Computed values

Within rev-vdW-DF2, the O-transfer step from adsorbed RuO(CH₂CHCH₂) to the Ru(0001) surface, RuO(CH₂CHCH₂)* → Ru(CH₂CHCH₂)* + O* is found to have a Ru-O distance in the transition state (breaking bond) of 2.71 Å, a magnitude of the transition state's imaginary frequency (rigid slab) of 61 cm-1, a net Bader charge on the adsorbate in the transition state of -0.67 e and a zero-point correction to the forward barrier of 0.05 eV.